Q: What does DD-RSH-CAM give for CsPb2F5 [I4/mmm]?
A: The calculated widest DOS gap near the Fermi level EF is 6.428 eV and the calculated energy gap between occupied and unoccupied states is 6.428 eV.